Computed values

According to DFT-PBEsol, NiNbAs (P-62m) has a C33 of 253.4 GPa, a C44 of 96.54 GPa, a polycrystalline Poisson's ratio ν (Hill average) of 0.337, an aggregate compressional wave velocity V_P of 5.830 km/s, a transverse wave speed c_T in a polycrystalline solid of 2.892 km/s and a θ_D from elastic constants of 401.7 K.
At the DFT-r2SCAN level, Sc5Ag4Li (P4/mmm) shows a C33 of 82.57 GPa, a C44 of 40.21 GPa, a polycrystalline Poisson's ratio ν (Hill average) of 0.321, an aggregate compressional wave velocity V_P of 4.379 km/s, a transverse wave speed c_T in a polycrystalline solid of 2.250 km/s and a θ_D from elastic constants of 275.7 K.
At the DFT-r2SCAN level, Lu2SbBi (R-3m) shows a C33 of 105.3 GPa, a C44 of 54.76 GPa, a polycrystalline Poisson's ratio ν (Hill average) of 0.229, an aggregate compressional wave velocity V_P of 3.506 km/s, a transverse wave speed c_T in a polycrystalline solid of 2.079 km/s and a θ_D from elastic constants of 223.4 K.
According to DFT-PBEsol, BaTa4C6 (P4/mmm) has a C33 of 266.1 GPa, a C44 of 43.63 GPa, a polycrystalline Poisson's ratio ν (Hill average) of 0.359, an aggregate compressional wave velocity V_P of 5.093 km/s, a transverse wave speed c_T in a polycrystalline solid of 2.386 km/s and a θ_D from elastic constants of 325.7 K.
According to DFT-r2SCAN, Cd3S2Se (R3m) has a C33 of 89.62 GPa, a C44 of 13.92 GPa, a polycrystalline Poisson's ratio ν (Hill average) of 0.370, an aggregate compressional wave velocity V_P of 3.960 km/s, a transverse wave speed c_T in a polycrystalline solid of 1.797 km/s and a θ_D from elastic constants of 202.3 K.
At the DFT-PBEsol level, LuCaLiF6 (P3) shows a C33 of 169.3 GPa, a C44 of 59.33 GPa, a polycrystalline Poisson's ratio ν (Hill average) of 0.286, an aggregate compressional wave velocity V_P of 5.139 km/s, a transverse wave speed c_T in a polycrystalline solid of 2.815 km/s and a θ_D from elastic constants of 418.9 K.
At the DFT (LDA) level, GaSr3 (P4/mmm) shows a C33 of 27.78 GPa, a C44 of 16.58 GPa, a polycrystalline Poisson's ratio ν (Hill average) of 0.279, an aggregate compressional wave velocity V_P of 3.298 km/s, a transverse wave speed c_T in a polycrystalline solid of 1.825 km/s and a θ_D from elastic constants of 182.3 K.